DFT results

Al$_{2}$Ru$_{3}$Si [Cmmm], (100)-plane biaxial strain: +4.5% / HSE06 / average DOS within approximately ±0.2 eV of the Fermi level: 0.350 states/eV per atom
Pt3CuAl2 [P3m1] / PBEsol / average DOS within approximately ±0.2 eV of the Fermi level: 0.439 states/eV per atom / polycrystalline shear modulus in the Voigt-Reuss-Hill approximation: 59.37 GPa / Hill Young's modulus E$_{H}$: 161.3 GPa / elastic stiffness coefficient c$_{11}$: 256.6 GPa / elastic stiffness coefficient c$_{12}$: 154.8 GPa / elastic stiffness coefficient c$_{13}$: 137.1 GPa
Zr3PtNiMnAl3 [P-6] / LDA (VWN) (remark: doubtful) / average DOS within approximately ±0.2 eV of the Fermi level: 0.676 states/eV per atom
GaRu$_{2}$Fe [Fm$\bar{3}$m], under 6 GPa / PBEsol / average DOS within approximately ±0.2 eV of the Fermi level: 0.813 states/eV per atom / ⟨v$_{F}$⟩: 3.078 10⁵ m/s / spin polarization near the Fermi level: 52.99 % / polycrystalline shear modulus in the Voigt-Reuss-Hill approximation: 120.2 GPa / Hill Young's modulus E$_{H}$: 314.2 GPa / elastic stiffness coefficient c$_{11}$: 375.1 GPa
Bi$_{2}$ZnAuLa [P3m1] / LDA (remark: doubtful: the average over energy may be far from the value at the Fermi level itself, and can even change the other way) / average DOS within approximately ±0.2 eV of the Fermi level: 0.068 states/eV per atom
RuCr$_{4}$ [I4/m], (100)-plane biaxial strain: -3% / OFR2 / average DOS within approximately ±0.2 eV of the Fermi level: 1.091 states/eV per atom
HfTaF6 [Fm-3m], on the lattice of HfVF6 / LDA (remark: doubtful: a missing or small moment may come from starting with too little spin, or none) / average DOS within approximately ±0.2 eV of the Fermi level: 0.954 states/eV per atom
Ba4AsS3 [Pm-3m], +3.6% biaxial strain in the (111) plane / PBEsol+D3(BJ)+SOC / average DOS within approximately ±0.2 eV of the Fermi level: 0.538 states/eV per atom
ZnSn$_{2}$PbSe$_{4}$ [P2/m] / N12 / average DOS within approximately ±0.2 eV of the Fermi level: 0.087 states/eV per atom
TaOsAgO6 [P312] / optB88-vdW / average DOS within approximately ±0.2 eV of the Fermi level: 0.518 states/eV per atom / spin polarization near the Fermi level: 16.00 % / maximum local spin moment: 0.917 Bohr magnetons
Cu3Au-type Ni$_{3}$Pt, uniaxial ε_[110] = +3%, ε$_{⊥}$ = 0 / r²SCAN / average DOS within approximately ±0.2 eV of the Fermi level: 1.167 states/eV per atom / ⟨v$_{F}$⟩: 2.972 10⁵ m/s / spin polarization near the Fermi level: -73.13 % / maximum local spin moment: 0.876 Bohr magnetons / ΔE vs. the undeformed cell: 9.338 meV per atom / uniaxial stress (+ tensile, − compressive): 8.965 GPa
AlCu$_{3}$Te$_{4}$ [I$\bar{4}$2m], +2% [001] uniaxial strain / BEEF-vdW / average DOS within approximately ±0.2 eV of the Fermi level: 0.611 states/eV per atom